crystal & system & functional & remark & result \\
\hline
unsupported (001) nanosheet comprising 3 cationic layers of orthorhombic Pca21-Hf₀.₅Zr₀.₅O₂ & polar axis c, Hf and Zr in alternate planes, with 2 H2O taken up on each face and 1 × (H⁺ taken off on the positive face and H⁺ added on the negative face) per 26 Å² cell & one-shot HSE06 on r²SCAN+rVV10 orbitals and geometries & not checked against measurements; sensitive to the arrangement of H; the k-mesh can miss a band edge & electron affinity of the P+ face measured from the bulk E_C 1.07 eV; bulk-based EA of the negatively polarized surface 0.61 eV \\
unsupported (110) nanosheet comprising 6 cationic layers of t-ZrO₂ (P42/nmc) & indexed on a 3.6 × 3.6 × 5.2 Å cell, with 1 HF taken up on each face per 26 Å² cell & one-shot HSE06 on r²SCAN+rVV10 orbitals and geometries & not checked against measurements; it may have no barrier to the lower form; sensitive to the arrangement of H; only metastable; the k-mesh can miss a band edge & electron affinity (EA) based on the bulk conduction band edge, averaged over the top and bottom surfaces 2.98 eV \\